IrO₂ (space group P4₂/mnm, tetragonal), magnesium diffusing by the vacancy mechanism, substituting for Ir, as a complex with a vacant Ir site / DFT-r2SCAN (remark: a structure wasn't relaxed in its final electronic state) / Bader charge on Mg in the most stable configuration: 1.76 e / local magnetic moment on Mg in the most stable configuration: 0 Bohr magnetons / ground-state relaxation volume: -4.3 Å3 / minimum Mg-O distance in the ground state: 2.01 Å
gaseous Ru(NMe2)2, name: bis(dimethylamido)ruthenium / CCSD(T)//ωB97X-D3(BJ) (remark: not checked against measurements) / ionization energy without geometry relaxation: 6.44 eV / adiabatic IP: 6.24 eV / vertical electron affinity: 0.71 eV
a-GaZnO (Ga:Zn = 1:5), O atom (neighbours Ga at 1.86 Å (which has 4 O), Zn at 2.00 Å (4 O), Zn at 2.01 Å (4 O), Zn at 2.16 Å (4 O)), pristine, quenched model 3, 1 eV broadening, energies calibrated against the measured ZnO peak / r2SCAN with a full core hole (remark: not checked against measurements; a learned potential made the glass) / oxygen K-edge photoabsorption cross section at peak 1 of 3: 0.98 Mb / O K-edge absorption cross section at the 2nd of 3 peaks: 1.01 Mb / O K-edge absorption cross section at the 3rd of 3 peaks: 0.56 Mb
ZnTe (space group F4̄3m, cubic), S_Te substitutional defect at a 30° Shockley partial with Zn core, Burgers vector 1/6⟨112⟩, line along ⟨110⟩, glide plane (111), core structure: glide set, unreconstructed, one defect per 17.3 Å of line / DFT-r2SCAN (remark: this method missed its lab check in Si) / defect–dislocation binding energy at E_F = E_V + 0.44 eV, positive for attraction: 0.20 eV / defect–dislocation binding energy at E_F = E_V + 1.04 eV, positive for attraction: 0.23 eV
α-cristobalite SiO₂(101) surface with 4.9 single silanols/nm², etch step (*O)3SiF + H2O(g) → (*O)2SiF(OH) + *OH (H2O breaking the Si-O back bond; biaxially strained by +4%), simulation cell of 1.76 nm² / HSE06-D3(BJ)//r2SCAN+rVV10 with a ωB97M-V cluster correction (remark: r2SCAN+rVV10 missed its lab check on barriers; a higher saddle may lie on the way; the reference surface relaxed to a lower form) / E_act (adsorbed reactants → TS): 1.68 eV / ΔE‡ measured from the separated reactants: 1.00 eV / reverse barrier height: 0.89 eV
zinc-blende GaAs (space group F-43m), O on As's site, net spin 0 μB at charge +1 and 1 μB at charge 0 / DFT-r2SCAN (remark: one charge is never the lowest (negative U)) / total mass-weighted distortion ΔQ (+1/0): 4.33 amu^½ Å / max. atomic displacement, +1/0: 0.48 Å
otherwise clean GaN(101̄0) containing one In in the nearest equivalent top site not bonded to the site, reaction CH3* + H* → CH4(g) (recombinative desorption) at two bonded surface atoms (Ga-CH3 and N-H), A = 1.32 nm² per surface cell / HSE06-D3(BJ)//r2SCAN+rVV10 (remark: not checked against measurements) / energy of reaction to the separated products: 1.74 eV / reaction energy with products still adsorbed: 1.44 eV / desorption energy of the volatile product: 0.30 eV
amorphous InGaZnO4 with 6.9 OH per nm², band of the torsion of OH bonded to Ga (mixed with the rock of CH3 bonded to Sn; one mode per cell) at the reacting site after the step O-SnMe3* + H2O → O-SnMe2(OH)* + CH4 (earlier: SnMe4 binds at O-H and loses Me as CH4), 1.2 nm² cell / r2SCAN+rVV10 (remark: such values missed their lab check in r2SCAN+rVV10; one small patch, and a learned potential made the glass; the product may have lower forms) / wave number (harmonic): 729 1/cm / harmonic frequency of the deuterated isotopologue (D replacing H): 511 1/cm
(111)-oriented silicon with hydrogen surface termination outside the reaction site, band of the umbrella of GeH3 bonded to Si (2 modes per cell) at the reacting site after the step Ge2H6(g) → GeH3* + GeH3* (at two neighbouring top atoms (bare Si and bare Si)), in-plane cell area of 1.2 nm² / DFT-PBEsol (remark: not checked against measurements; the product may have lower forms; rough, from few k-points) / sum of the two in-plane components of the infrared intensity per cell: 1.0 km/mol
AlI₃(ad) → AlI₂(ad) + I(ad) on Al/Sc-terminated Al₃Sc(111) precovered with N(CH₃)₂ at 4.3 × 10¹⁴ cm⁻², in-plane cell area 1.16 nm² / RPBE//rev-vdW-DF2 (remark: an adsorbed state may be short-lived; the layer rearranges into a higher form than its reference, and a lower one may exist; the reactant is unbound in this method, so this means little) / forward barrier E_a,fwd, referenced to the adsorbed reactant: 0.93 eV
interstitial Sn in amorphous Ta₂O₅, E_F at midgap / DFT-r2SCAN (remark: not checked against measurements; a learned potential made the glass) / most stable charge state: 2 e
isolated slab with 6 metal-atom layers built from bulk ferroelectric Pca21 HfO₂ in the (111) orientation, polar axis c, with 1 × (OH⁻ added on the positive face and H⁺ added on the negative face), doped with 1 Al for Hf and 1 interstitial H per 45 Å² cell, dopants in the outermost cation layer at the polarization's negative face / r2SCAN on r2SCAN+rVV10 geometries (remark: not checked against measurements; includes a lasting rearrangement of the host) / solution energy (corundum and H₂O consumed, monoclinic HfO₂ formed): -0.185 eV per Al
InF₃(011̄2) surface, ligand transfer F* + AlCl3 → Cl* + AlFCl2, which hands Cl to a top In atom (originally bonded to 6 F), surface area of 1.17 nm² per cell / r2SCAN+rVV10 / zero-point correction to the activation barrier from the adsorbed state: -0.01 eV / ΔZPE of the transition state relative to the separated reactants: 0.01 eV / zero-point energy contribution to the adsorption energy prior to reaction: 0.01 eV / ΔE_ZPE for the reaction, from isolated reactants to isolated products: 0.01 eV
Ga₂O₃ with an amorphous structure, O atom (neighbours Ga at 1.84 Å (which has 4 O), Ga at 1.84 Å (4 O), Ga at 1.90 Å (4 O)), 1 eV broadening applied, energies calibrated with the experimental ZnO peak, for defect-free quenched realization 6 after reorganising to a lower-energy structure / r2SCAN with half a core hole (remark: not checked against measurements; a learned potential made the glass) / O K-edge XAS cross section at the maximum of the sole peak: 1.65 Mb
BAs (F-43m) with Se on 6.25% of the As sites (2.3×10²¹ cm⁻³), periodic array of neutral dopants, at the undoped r2SCAN lattice, no spin-orbit coupling / LAK on r2SCAN geometries (remark: the same calculation in HSE06 missed its lab check) / optical mass for the same number of electrons added to the frozen bands of the undoped host: 0.419 m₀ / unscreened free-carrier plasma energy from rigid filling of the undoped host's conduction bands to the same electron concentration: 2.74 eV
free-standing rutile (P42/mnm) GeO₂(101) slab with 6 cation layers, 2 × (NH in place of O) per 46 Å² on each face, 2×1 supercell / r2SCAN+rVV10 (remark: not checked against measurements) / effective co-ordination number of cation layer 1, counting inwards from each face and averaging the two: 4.2 / effective co-ordination number of cation layer 2, counting inwards from each face and averaging the two: 5.9 / effective co-ordination number of cation layer 3, counting inwards from each face and averaging the two: 6.0
a-GaZnO (Ga:Zn = 1:2), Ga atom (bonded to 4 O; 2.45 Å from the defect) at interstitial H (charge -1; as a hydroxyl; nearest metals Ga at 2.5 Å, Zn at 2.6 Å, Ga at 2.7 Å, Zn at 2.7 Å and Zn at 2.7 Å) / HSE06 on r2SCAN geometries (remark: such values missed their lab check; a learned potential made the glass; metals trap two of the electrons, and in HSE06 such forms are almost never as stable as charge +1) / ⁷¹Ga quadrupolar coupling constant C_Q: 16.8 MHz
non-crystalline In–Ga–Zn oxide with [In]:[Ga]:[Zn] = 1:3:6, Ga atom (bonded to 4 O; 2.58 Å from the defect) at an O vacancy (charge +2; the missing O was bonded to 1 Ga and 3 Zn; nearest metals Zn at 1.7 Å, Ga at 2.3 Å, Ga at 2.6 Å, Zn at 2.8 Å and Zn at 2.8 Å) / HSE06 on r2SCAN geometries (remark: such values missed their lab check; a learned potential made the glass; includes a lasting rearrangement of the glass) / ⁷¹Ga quadrupolar coupling constant C_Q: 11.8 MHz
F-43m phase of GaP with Te-for-P substitution at 6.25% of the P positions (doping level 1.5×10²¹ cm⁻³), periodic charge-neutral doping, pristine r2SCAN lattice constants, SOC not included / LAK on r2SCAN geometries (remark: not checked against measurements) / E(lowest split CBM level, doped) − E_CBM(undoped): -0.145 eV / CB-edge spectral weight in the lowest split level: 84 % / doping-induced shift of the second-lowest level of the split conduction band edge: 0.212 eV / spectral weight of the second-lowest level of the split conduction band edge: 12 %
adsorbate-free Ta(110), C atom (in CO; bonded to O, and to 3 Ta of the surface) of the adsorbed product of the step Ru(dmbd)(CO)3 → Ru(dmbd)(CO)2* + CO* (dmbd = 2,3-dimethylbutadiene), surface concentration Γ = 0.81 nm⁻² / r2SCAN on r2SCAN+rVV10 geometries (remark: the product may have lower forms) / ground-state partial charge on C from Bader analysis: -0.42 e
a-InGaO (In:Ga = 1:2), Ga atom (bonded to 4 O; 3.72 Å from the defect) at interstitial H (charge +1; as a hydroxyl; nearest metals Ga at 2.6 Å, Ga at 2.6 Å, Ga at 2.7 Å, Ga at 3.1 Å and In at 3.3 Å) / DFT-r2SCAN (remark: such values missed their lab check; a learned potential made the glass; includes a lasting rearrangement of the glass; the sign means little, as η is near 1) / ⁷¹Ga quadrupolar coupling constant C_Q: -24.3 MHz / asymmetry η_Q of the quadrupole coupling tensor: 0.95
Si0.5Ge0.5(100)-(2×1), with one H on each dimer atom, band of the antisymmetric Hf-N stretch of N bonded to two C and Hf (mixed with the rock of CH3 bonded to N; symmetric N-C stretch of CH3 bonded to N; 2 modes per cell) at the reacting site after the step Si-H* + Hf(NMe2)4 → Si-Hf(NMe2)3* + HNMe2, 1.2 nm² cell / r2SCAN+rVV10 (remark: not checked against measurements; one random arrangement of the alloy; the product may have lower forms) / infrared band strength per cell for out-of-plane polarisation: 0.1 km/mol
MgZnSe2 (space group P-4m2), Si on Mg's site, an ordered alloy, with the pure elements as reservoirs / DFT-HSE06 (remark: not checked against measurements) / defect formation energy E^f for a mid-gap Fermi level: 2.95 eV / stable charge state q at midgap E_F: 2 e / formation energy E_f of the defect with charge +2 for a Fermi level at the top of the valence band: 0.01 eV / formation energy E_f of the defect with charge 0 for a Fermi level at the top of the valence band: 4.11 eV
Mn-decorated Σ3(112)/[11̄0] STGB in fcc-Rh, dopant on Rh site, 5.65 dopant atoms/nm² / LDA + Landauer transport (remark: the same calculation in r2SCAN missed its lab check on pure metals' clean boundaries; the solute hardly binds there; the solute's site lies off the boundary plane; what a magnetic solute adds depends strongly on the functional; may not be converged) / specific resistance for spin-up electrons: 0.845 fΩ m² / spin-down specific resistance: 1.32 fΩ m²
non-crystalline In–Ga–Zn oxide with [In]:[Ga]:[Zn] = 5:1:3, In atom (bonded to 5 O; 2.64 Å from the defect) at an O vacancy holding two H (charge +2; as one H on metal and a hydroxyl; the missing O was bonded to 2 In and 2 Zn; nearest metals In at 1.9 Å, Zn at 2.1 Å, Zn at 2.2 Å, In at 2.6 Å and Zn at 3.7 Å) / DFT-r2SCAN (remark: not checked against measurements; a learned potential made the glass; without the cell's charged background, about 0.2 eV higher per unit of positive charge; with the core hole its sign may differ) / initial-state chemical shift of the In 1s binding energy from its mean in the defect-free film: 0.50 eV / initial-state chemical shift of the In 1s XPS binding energy from the same atom's defect-free value: 0.12 eV
N_O near the a-Al₂O₃/a-In₃GaZn₂O₈ interface, d = 2.4 Å from interface 1 into a-In₃GaZn₂O₈, first shell 2 Ga / 1 Zn / DFT-HSE06 (remark: one site in one model; this method missed its lab check) / Fermi-contact term A_iso for N-14, atom of highest spin density, q = 0: 33.0 MHz
a-InZnO (In:Zn = 5:1), Zn atom (bonded to 4 O at 1.97 to 2.08 Å), undefected host, quenched structure no. 4 / DFT-r2SCAN (remark: such values missed their lab check; a learned potential made the glass) / C_Q (e²qQ/h) of ⁶⁷Zn: -18.3 MHz / asymmetry η_Q of the quadrupole coupling tensor: 0.65
(1̄11)-oriented monoclinic HfO₂ after surface hydroxylation (2.3 × 10¹⁴ terminal and 2.3 × 10¹⁴ bridging OH groups/cm²), C atom (bonded to O and Co; one of 6 alike) of intact adsorbed dicobalt hexacarbonyl tert-butylacetylene, surface concentration Γ = 0.76 nm⁻² / HSE06 ΔSCF on r2SCAN+rVV10 geometries (remark: its lab check passed, but had no case like this; less sure, as electrons probably drifted into a level that the hole pulls down) / E_B(C 1s) (adsorbate-free surface E_vac = 0, calibrated to one experimental line): 293.55 eV
interstitial Ta in amorphous SiO₂, E_F at midgap / DFT-r2SCAN (remark: not checked against measurements; a learned potential made the glass) / most stable charge state: 1 e
gas-phase dissociation SiF2(OtBu) → SiF(OtBu) + F / CCSD(T)//ωB97X-D3(BJ) (remark: not checked against measurements) / dissociation energy at 0 K: 4.51 eV
w-Al₀.₆₇Sc₀.₃₃N:Y with Y at 16.7% of cation sites, uniform switching path through layered-hexagonal, (0001) film, ε_biax = -1%, one quasirandom Al₂₄Sc₁₆Y₈N₄₈ cell / r2SCAN+rVV10 / spontaneous polarization P_s (half the switched charge along c): 97.2 μC/cm2 / mean anion displacement relative to the cations: 1.003 Å / path-averaged Z* per anion: -3.03 e
SO₄²⁻ binding to [Rh(H₂O)₆]³⁺ in water to give [Rh(SO₄)(H₂O)₅]⁺ with release of H₂O, ligand, in any protonation state: sulfate / PBE0-D3(BJ)/SMD//B3LYP-D4 with no outer waters (remark: the same calculation in ωB97M-V/SMD missed its lab check; the method's mean absolute error on like measurements is 10.0 log units) / binding constant expressed as log10 K at 25 °C: 21.9